At the r2SCAN level, a neutral palladium-on-gold antisite defect (12-fold site) in Au3 La2 Pd2 [C2/m] (calculated in a cell of 28 atoms) shows a mean outward relaxation of the nearest neighbours around the defect of -0.024 Å and a largest host-atom relaxation distance of 0.043 Å. At the HSE06 level, a neutral indium-site vacancy (next to 12 Cu and 4 In) in Cu8 Hf1 In3 [P3m1] (calculated in a cell of 36 atoms) shows a density of states within about 0.4 eV of the Fermi energy of 0.223 states/eV per atom. At the r2SCAN+SOC level, F6 Ru1 Tl1 [R-3m] (remark: doubtful) shows an orientationally averaged effective hole mass (harmonic average) of 2.806 m₀. According to HSE06, a gallium-on-cadmium substitution (3-fold site) in Cd4 K1 P3 [R-3m] (1-in-16 replacement) (remark: doubtful) has an energy of substitution of 0.63 eV.